Calculated properties

PBEsol on r2SCAN+rVV10 geometries gives a free-standing (011) slab of polar orthorhombic (Pca21) Hf0.5Zr0.5O2 with 4 cation layers (polar axis c, Hf and Zr in alternate planes, with 1 × (F⁻ added on the positive face and O replaced by F on the negative face) per 37 Å² cell) (remark: not checked against measurements; the bare film is only metastable) an energy change ΔE on adding charges to the faces of the bare film by uptake of HF and loss of H2O (per pair, negative when favoured) of -4.041 eV. LDA on r2SCAN+rVV10 geometries predicts that a free-standing (011) slab of polar orthorhombic (Pca21) HfO2 with 6 cation layers (polar axis c, 1×2 cell, with 1 × (O²⁻ added on the positive face and O²⁻ taken off on the negative face) per 74 Å² cell) (remark: not checked against measurements; the bare film is only metastable) has an E(film with charges on its faces) − E(bare film), per charge pair of -2.235 eV. r2SCAN on r2SCAN+rVV10 geometries predicts that a free-standing (111) film of 5 cation layers cut from non-polar orthorhombic (Pbcn) ZrO2 (indexed on a 5.0 × 5.6 × 5.2 Å cell, with 2 × (O replaced by NH) on each face per 48 Å² cell) (remark: not checked against measurements; the Pbcn crystal isn't quite a minimum; the bare film is only metastable; it may have no barrier to the lower form; only metastable) has a surface functionalization energy per O replaced by NH (from the bare film, reactant NH3, byproduct H2O, negative if downhill) of 1.242 eV.